DFT results

Crystal & Case & Theory & Remark & Result \\
\hline
Au_2/F-TiN(111) (full F layer on the next N sites) & best structure from the search, no reaction with the substrate & r²SCAN+rVV10 & this method missed its lab check; the intact adatom is only metastable; an idealized termination & E$_{b}$/n relative to isolated adatoms (positive = attractive) 0.97 eV; dissociation energy for loss of one atom as an isolated adatom 1.95 eV \\
Bi_4 on bare Si(100)-p(2×2) with tilted (buckled) dimers & best structure from the search, no reaction with the substrate & r²SCAN+rVV10 & this method missed its lab check & E$_{b}$/n relative to isolated adatoms (positive = attractive) 0.52 eV; dissociation energy for loss of one atom as an isolated adatom 0.52 eV; E$_{bind}$ per atom, free-atom reference (positive = stable) 3.25 eV; energy required to break up into separate 2- and 2-atom clusters on the surface -0.75 eV \\
a 2-atom Mn cluster on Al(111) & lowest form found, unreacted with the surface & DFT (PBEsol) & the same calculation in r2SCAN+rVV10 missed its lab check; rests on an intact structure that is metastable against reacting with the surface; its magnetic state differs between methods & E$_{b}$/n relative to isolated adatoms (positive = attractive) 0.37 eV; dissociation energy for loss of one atom as an isolated adatom 0.75 eV; E$_{bind}$ per atom, free-atom reference (positive = stable) 2.89 eV \\
a 3-atom Ti cluster on monolayer WS2 & lowest form found, unreacted with the surface & rev-vdW-DF2 & the same calculation in r2SCAN+rVV10 missed its lab check; the intact adatom is only metastable; rests on an intact structure that is metastable against reacting with the surface & E$_{b}$/n relative to isolated adatoms (positive = attractive) 1.59 eV; dissociation energy for loss of one atom as an isolated adatom 3.25 eV \\
4-atom W cluster on the bare IrO$_{2}$(110) surface & best structure from the search, no reaction with the substrate & r²SCAN+rVV10 & this method missed its lab check; may include a change of the surface itself; a larger cell may hold a lower, longer shape; rests on an intact structure that is metastable against reacting with the surface; the thin slab distorts & E$_{b}$/n relative to isolated adatoms (positive = attractive) 0.29 eV; dissociation energy for loss of one atom as an isolated adatom 0.34 eV; energy per atom relative to the bulk metal 1.19 eV; E$_{bind}$ per atom, free-atom reference (positive = stable) 7.16 eV; energy required to break up into separate 2- and 2-atom clusters on the surface -0.61 eV \\
4-atom Re nucleus on an Ag(111) substrate & best structure from the search, no reaction with the substrate & DFT (PBEsol) & the same calculation in r2SCAN+rVV10 missed its lab check & E$_{b}$/n relative to isolated adatoms (positive = attractive) 3.07 eV; dissociation energy for loss of one atom as an isolated adatom 4.45 eV; energy per atom relative to the bulk metal 3.25 eV; E$_{bind}$ per atom, free-atom reference (positive = stable) 5.54 eV; energy required to break up into separate 2- and 2-atom clusters on the surface 4.88 eV \\
5-atom Bi cluster on the bare MgO(100) surface & best structure from the search, no reaction with the substrate & r²SCAN+rVV10 & this method missed its lab check & E$_{b}$/n relative to isolated adatoms (positive = attractive) 1.63 eV; dissociation energy for loss of one atom as an isolated adatom 1.13 eV; E$_{bind}$ per atom, free-atom reference (positive = stable) 2.04 eV; energy required to break up into separate 3- and 2-atom clusters on the surface 1.79 eV \\
5-atom Nb cluster on bare β-Si$_{3}$N$_{4}$(0001) & best structure from the search, no reaction with the substrate & r²SCAN+rVV10 & this method missed its lab check; rests on an intact structure that is metastable against reacting with the surface; the surface is metastable, as it has a lower form; the flat form isn't level & E$_{b}$/n relative to isolated adatoms (positive = attractive) -0.41 eV \\
Nb_2 on the α-cristobalite SiO$_{2}$(101) surface, surface F concentration 4.9 nm⁻² & best structure from the search, no reaction with the substrate & rev-vdW-DF2 & the same calculation in r2SCAN+rVV10 missed its lab check; rests on an intact structure that is metastable against reacting with the surface; a cluster changed between flat and heaped in this method; the flat form isn't level & E$_{b}$/n relative to isolated adatoms (positive = attractive) 2.57 eV; dissociation energy for loss of one atom as an isolated adatom 5.14 eV; energy per atom relative to the bulk metal 4.32 eV \\
In4 cluster adsorbed on the bare (100) surface of distorted cubic TaN & best structure from the search, no reaction with the substrate & r²SCAN+rVV10 & this method missed its lab check; the slab's magnetism may be an artefact; a cluster changed between flat and heaped in this method; the heaped form may be barely stable, or a saddle; a soft, vacancy-free slab, unlike the real crystal & E$_{b}$/n relative to isolated adatoms (positive = attractive) 0.22 eV; dissociation energy for loss of one atom as an isolated adatom 0.17 eV; E$_{bind}$ per atom, free-atom reference (positive = stable) 2.68 eV; energy required to break up into separate 2- and 2-atom clusters on the surface 0.32 eV \\
cluster of 3 Nb atoms on the bare (0001) surface of α-Al$_{2}$O$_{3}$ & best structure from the search, no reaction with the substrate & r²SCAN+rVV10 & this method missed its lab check; a much lower form may have been missed; the heaped form may be barely stable, or a saddle & E$_{b}$/n relative to isolated adatoms (positive = attractive) 1.27 eV; dissociation energy for loss of one atom as an isolated adatom 2.36 eV; energy per atom relative to the bulk metal 2.32 eV; E$_{bind}$ per atom, free-atom reference (positive = stable) 4.44 eV \\
a 2-atom Ta cluster on bare wurtzite ZnO(10-10) & lowest form found, including any reaction with the surface & DFT (PBEsol) & the same calculation in r2SCAN+rVV10 missed its lab check; may include a change of the surface itself; it reacts with the surface, and a lower structure may well be missing & E$_{b}$/n relative to isolated adatoms (positive = attractive) 0.05 eV \\
a 5-atom Nb cluster on bare GaAs(110) & lowest form found, unreacted with the surface & rev-vdW-DF2 & the same calculation in r2SCAN+rVV10 missed its lab check; an atom lies within the surface; rests on an intact structure that is metastable against reacting with the surface & E$_{b}$/n relative to isolated adatoms (positive = attractive) 1.10 eV; energy per atom relative to the bulk metal 1.30 eV \\
5-atom Ru cluster on the bare GaN(10$\bar{1}$0) surface & best structure from the search, no reaction with the substrate & DFT (PBEsol) & the same calculation in r2SCAN+rVV10 missed its lab check; the intact adatom is only metastable; a larger cell may hold a lower, longer shape & E$_{b}$/n relative to isolated adatoms (positive = attractive) 1.85 eV; dissociation energy for loss of one atom as an isolated adatom 2.65 eV \\
5-atom Re cluster on the bare NiAl(110) surface & best structure from the search, no reaction with the substrate & r²SCAN+rVV10 & this method missed its lab check; the program warned about an electronic state & E$_{b}$/n relative to isolated adatoms (positive = attractive) 1.64 eV; dissociation energy for loss of one atom as an isolated adatom 1.52 eV; energy per atom relative to the bulk metal 2.22 eV; E$_{bind}$ per atom, free-atom reference (positive = stable) 5.74 eV; energy required to break up into separate 3- and 2-atom clusters on the surface 3.16 eV \\
2-atom Al cluster on the bare RuO$_{2}$(110) surface & best structure from the search, no reaction with the substrate & DFT (PBEsol) & the same calculation in r2SCAN+rVV10 missed its lab check; rests on an intact structure that is metastable against reacting with the surface; the slab's magnetism may be an artefact & E$_{b}$/n relative to isolated adatoms (positive = attractive) 0.55 eV; dissociation energy for loss of one atom as an isolated adatom 1.10 eV; energy per atom relative to the bulk metal -1.30 eV; E$_{bind}$ per atom, free-atom reference (positive = stable) 5.11 eV \\
a 4-atom Rh cluster on monolayer 1T-PtSe2 & lowest form found, unreacted with the surface & r²SCAN+rVV10 & this method missed its lab check; rests on an intact structure that is metastable against reacting with the surface & E$_{b}$/n relative to isolated adatoms (positive = attractive) 0.60 eV \\
Pt_5 on hydroxylated m-HfO$_{2}$($\bar{1}$11) (2.3 terminal and 2.3 bridging OH groups per nm²) & best structure from the search, no reaction with the substrate & rev-vdW-DF2 & the same calculation in r2SCAN+rVV10 missed its lab check; the flat form isn't level & E$_{b}$/n relative to isolated adatoms (positive = attractive) 0.44 eV; dissociation energy for loss of one atom as an isolated adatom 0.62 eV; energy per atom relative to the bulk metal 1.71 eV \\
Ag_3 on Mo(110)-(2×1)-O (0.5 ML, threefold hollow sites) & best structure from the search, no reaction with the substrate & RPBE & the same calculation in r2SCAN+rVV10 missed its lab check & E$_{b}$/n relative to isolated adatoms (positive = attractive) 0.13 eV; energy per atom relative to the bulk metal 0.39 eV; E$_{bind}$ per atom, free-atom reference (positive = stable) 1.62 eV \\
adsorbed Sn cluster of size n = 6 on an isolated MoS$_{2}$ monolayer with a 1/16 fraction of S vacancies in its top S plane & best structure from the search, no reaction with the substrate & HSE06+D3(BJ)//r²SCAN+rVV10 & the same calculation in r2SCAN+rVV10 missed its lab check; each separated part has a vacancy of its own & E$_{b}$/n relative to isolated adatoms (positive = attractive) -0.71 eV; energy required to break up into separate 4- and 2-atom clusters on the surface -0.70 eV \\
Cu_4 on bare Ge(100)-p(2×2) with tilted (buckled) dimers & best structure from the search, no reaction with the substrate & HSE06+D3(BJ)//r²SCAN+rVV10 & the same calculation in r2SCAN+rVV10 missed its lab check; an atom lies within the surface; includes the cost of raising sunken adatoms to the surface & E$_{b}$/n relative to isolated adatoms (positive = attractive) 0.10 eV \\
2-atom Ni cluster on the bare TiC(100) surface & best structure from the search, no reaction with the substrate & r²SCAN+rVV10 & this method missed its lab check & E$_{b}$/n relative to isolated adatoms (positive = attractive) 0.31 eV; dissociation energy for loss of one atom as an isolated adatom 0.62 eV; energy per atom relative to the bulk metal 1.28 eV; E$_{bind}$ per atom, free-atom reference (positive = stable) 3.57 eV \\
Nb_4 on graphene & best structure from the search, no reaction with the substrate & DFT (PBEsol) & the same calculation in r2SCAN+rVV10 missed its lab check & E$_{b}$/n relative to isolated adatoms (positive = attractive) 2.71 eV; dissociation energy for loss of one atom as an isolated adatom 3.39 eV; energy per atom relative to the bulk metal 3.00 eV; energy required to break up into separate 2- and 2-atom clusters on the surface 4.90 eV \\
Sn_n cluster (n = 4) on a 4H-SiC(0001) slab with all top Si atoms singly H-terminated & best structure from the search, no reaction with the substrate & DFT (PBEsol) & the same calculation in r2SCAN+rVV10 missed its lab check & E$_{b}$/n relative to isolated adatoms (positive = attractive) 2.06 eV; dissociation energy for loss of one atom as an isolated adatom 3.44 eV; energy required to break up into separate 2- and 2-atom clusters on the surface 4.14 eV \\
a 5-atom Mn cluster on bare TaC(100) & lowest form found, unreacted with the surface & DFT (PBEsol) & the same calculation in r2SCAN+rVV10 missed its lab check & E$_{b}$/n relative to isolated adatoms (positive = attractive) 0.97 eV; dissociation energy for loss of one atom as an isolated adatom 0.86 eV; E$_{bind}$ per atom, free-atom reference (positive = stable) 3.58 eV; energy required to break up into separate 3- and 2-atom clusters on the surface 1.75 eV \\
3-atom Co cluster on bare C54-TiSi$_{2}$(001) & lowest-energy configuration found, surface reaction allowed & RPBE & the same calculation in r2SCAN+rVV10 missed its lab check; may include a change of the surface itself; it reacts with the surface, and a lower structure may well be missing; the thin slab distorts; the surface is metastable, as it has a lower form & E$_{b}$/n relative to isolated adatoms (positive = attractive) 0.25 eV; energy per atom relative to the bulk metal -0.55 eV; E$_{bind}$ per atom, free-atom reference (positive = stable) 4.91 eV \\
Ag_n (n = 4) on bare rutile-phase TiO$_{2}$(110) & best structure from the search, no reaction with the substrate & rev-vdW-DF2 & the same calculation in r2SCAN+rVV10 missed its lab check; depends on the slab's thickness & E$_{b}$/n relative to isolated adatoms (positive = attractive) 0.85 eV; dissociation energy for loss of one atom as an isolated adatom 0.68 eV; energy per atom relative to the bulk metal 1.09 eV; E$_{bind}$ per atom, free-atom reference (positive = stable) 1.67 eV; energy required to break up into separate 2- and 2-atom clusters on the surface 0.47 eV \\
3-atom Ir cluster on a single sheet of h-BN & best structure from the search, no reaction with the substrate & rev-vdW-DF2 & the same calculation in r2SCAN+rVV10 missed its lab check & E$_{b}$/n relative to isolated adatoms (positive = attractive) 2.31 eV \\
5-atom Zn nucleus on a Ta(110) substrate & best structure from the search, no reaction with the substrate & RPBE & the same calculation in r2SCAN+rVV10 missed its lab check & E$_{b}$/n relative to isolated adatoms (positive = attractive) 0.01 eV; dissociation energy for loss of one atom as an isolated adatom -0.03 eV; energy per atom relative to the bulk metal -0.45 eV; E$_{bind}$ per atom, free-atom reference (positive = stable) 1.19 eV; energy required to break up into separate 3- and 2-atom clusters on the surface 0.05 eV \\
a 3-atom Co cluster on Si0.5Ge0.5(100)-(2×1), with one H on each dimer atom & lowest form found, including any reaction with the surface & DFT (PBEsol) & the same calculation in r2SCAN+rVV10 missed its lab check; an atom lies within the surface; it reacts with the surface, and a lower structure may well be missing & E$_{b}$/n relative to isolated adatoms (positive = attractive) 0.63 eV; energy per atom relative to the bulk metal 0.78 eV \\
2-atom Bi nucleus on a Pt(111) substrate & best structure from the search, no reaction with the substrate & DFT (PBEsol) & the same calculation in r2SCAN+rVV10 missed its lab check & E$_{b}$/n relative to isolated adatoms (positive = attractive) -0.20 eV; dissociation energy for loss of one atom as an isolated adatom -0.40 eV; E$_{bind}$ per atom, free-atom reference (positive = stable) 4.59 eV \\
2-atom Zn nucleus on a Co(0001) substrate & best structure from the search, no reaction with the substrate & RPBE & the same calculation in r2SCAN+rVV10 missed its lab check & E$_{b}$/n relative to isolated adatoms (positive = attractive) 0.01 eV; dissociation energy for loss of one atom as an isolated adatom 0.03 eV; energy per atom relative to the bulk metal -0.19 eV; E$_{bind}$ per atom, free-atom reference (positive = stable) 0.93 eV \\